Calculated properties

Compound & System & Theory & Remark & CN_eff (cation layer 1 from the surface, two-face average) & CN_eff (cation layer 2 from the surface, two-face average) & CN_eff (cation layer 3 from the surface, two-face average) & CN_eff (cation layer 4 from the surface, two-face average) & CN_eff (cation layer 5 from the surface, two-face average) \\
\hline
substrate-free HfO$_{2}$ film with a thickness of 10 cation layers, cut parallel to the (110) plane of the polar Pca21 crystal & polar axis ∥ c, adsorbate-free & r2SCAN+rVV10 & not checked against measurements & 5.3 & 6.7 & 6.9 & 6.8 & 6.8 \\